Calculated properties

indium sesquitelluride (In2Te3) (No. 109) was studied in M06-SX, where its calculated direct band gap equals 2.139 eV and its median optical transition energy E_med equals 4.925 eV. In experiments on In2Te3 (F-43m), the smallest direct gap is 1.14 eV (298 K).

Within DFT (PBEsol), PbTe2 (Pa-3) is found to have an atomic volume of 37 Å^3/atom.

Within SevenNet-0 (machine-learned potential), CsH3Zn2S2O10 (No. 12) is found to have a lowest optical-branch frequency at the BZ center (negative for an imaginary mode) of -31.48 cm^-1.

Within WC, Pd5Pt2Fe3 (No. 123) is found to have a density of states within about 0.2 eV of the Fermi energy of 0.881 states/eV per atom, a spin polarisation near the Fermi level of -30.95 % and a max. atomic spin moment m_s of 3.039 μ_B.

Within DFT (r2SCAN), Ag5Ti (No. 123) is found to have a density of 9.390 g/cm3, a mean nearest-neighbour distance of 2.891 Å, an a-axis lattice constant of 2.916 Å, a lattice constant c of 12.21 Å and an average distance from the Ti site to its 12 nearest neighbors of 2.900 Å.

Within DFT (r2SCAN), NbWCd2N4 (No. 187) (at 10 GPa) is found to have a relative volume change of -3.925 %.

Within hybrid DFT (HSE06), Bi2Ge2O7 (No. 227) (-1.2% uniaxial strain along [001]) is found to have a calculated direct band gap of 4.437 eV, a direction-averaged hole mass m_h (harmonic mean) of 2.310 m_0, an elastic strain energy of 1.427 meV atom⁻¹ and an axial stress under uniaxial loading (tensile positive) of -2.988 GPa.

SrPd2AsP3 (Imm2) (-1.6% biaxial strain in the (010) plane) was studied in HSE12s, where its atomic volume equals 20 Å^3/atom.

CuSrGe3 (No. 107) was studied in BEEF-vdW, where its density of states within about 0.2 eV of the Fermi energy equals 0.263 states/eV per atom.

BaTiAs2O8 (P-3) was studied in DFT (PBEsol), where its calculated bandgap equals 2.8 eV.

Al4CuAg2Ir (No. 156) (+1% biaxial strain in the (0001) plane) was studied in PET-OMat-S (machine-learned potential), where its elastic strain energy equals 2.236 meV atom⁻¹ and its mean in-plane stress σ_∥ (positive = tensile) equals 2.195 GPa.

Within PET-MAD-S 1.6 (machine-learned potential), Al3B4N7 (No. 160) (+1% uniaxial strain along [11-20]) is found to have an atomic volume of 8 Å^3/atom.

carbon dioxide (CO2) (No. 136) (at 1.5 GPa) was studied in r²SCAN+D3(BJ) (remark: doubtful: two programs disagree under rVV10), where its direction-averaged hole mass m_h (harmonic mean) equals 2.601 m_0.

SnAlFe (No. 107) was studied in WC, where its density of states within about 0.2 eV of the Fermi energy equals 0.206 states/eV per atom, its average Fermi velocity equals 5.617 10⁵ m/s, its spin polarisation near the Fermi level equals 79.37 % and its max. atomic spin moment m_s equals 1.181 μ_B.

SnInCu2Ag2Sc2 (No. 115) was studied in DFT (PBEsol), where its c33 equals 128.6 GPa, its c44 equals 64.09 GPa, its isotropic Poisson ratio (VRH) equals 0.351 and its v_L (polycrystal) equals 4.373 km s⁻¹.

Within DFT (PBEsol), HfNa2Cs2Se4 (No. 21) is found to have a direction-averaged hole mass m_h (harmonic mean) of 1.270 m_0.

Cr5Al2CN2 (R-3m) (on the lattice of Ti5Al2CN2) was studied in DFT (r2SCAN), where its magnetization M equals 1.3 μB/atom.

Within DFT (r2SCAN), 4H-germanium (No. 194) (+1.5% shear strain between [11-20] and [1-100]) is found to have a median optical transition energy E_med of 3.433 eV, an elastic strain energy of 0.830 meV atom⁻¹ and a shearing stress (τ) of 0.858 GPa.

Within DFT (PBEsol), GaAsS4 (I-4) (remark: doubtful) is found to have a direction-averaged hole mass m_h (harmonic mean) of 0.849 m_0.

C14H12Cl6Si2 (No. 2) (at 1.5 GPa) was studied in HSE06+D3, where its calculated direct band gap equals 5.134 eV.

Within LDA+SOC, oxygen (O) (No. 136) (at 2 GPa) is found to have a max. atomic spin moment m_s of 0.801 μ_B and a magnitude of the largest atomic orbital magnetic moment of 0.001 μ_B.

Within DFT (r2SCAN), VMo2Si2 (No. 127) is found to have an atomic volume of 14 Å^3/atom.

NaZrPO5 (C2/c) (+2.4% biaxial strain in the (001) plane) was studied in DFT (r2SCAN), where its median optical transition energy E_med equals 10.33 eV, its elastic strain energy equals 6.993 meV atom⁻¹ and its mean in-plane stress σ_∥ (positive = tensile) equals 3.809 GPa.

Ac2O3 (P-3m1) (-2% biaxial strain in the (0001) plane) was studied in HSE06+BSE, where its E_b (lowest direct exciton) equals 0.487 eV and its refractive index n at 589 nm with electron-hole interaction equals 2.183.

Al3B5N5As3 (No. 156) was studied in DFT (PBEsol), where its ΔH_f equals -0.3 eV/atom.

Hf4N2O5 (No. 108) was studied in DFT (r2SCAN), where its lowest optical-branch frequency at the BZ center (negative for an imaginary mode) equals 99.36 cm^-1.

Within vdW-DF-C09, α-phosphorus(V) nitride (No. 15) is found to have a calculated bandgap of 3.5 eV. In experiments on P3N5 (amorphous), the optical gap is 5.1 eV (film, approximate value).

Hg4ZnMgTe6 (No. 8) was studied in r²SCANh, where its calculated direct band gap equals 0.808 eV.

Ti7Pt (No. 225) was studied in EAM (force field), where its lowest optical-branch frequency at the BZ center (negative for an imaginary mode) equals 72.24 cm^-1.

Within optB88-vdW, Cs4CrSe4 (I-42m) is found to have a max. atomic spin moment m_s of 1.939 μ_B.

BiInZr6 (No. 200) was studied in PET-MAD-S 1.6 (machine-learned potential), where its ΔH_f equals -0.3 eV/atom.

Within SevenNet-l3i5 (machine-learned potential), Mo8Cr2Ta (No. 12) is found to have a bulk modulus of 248 GPa.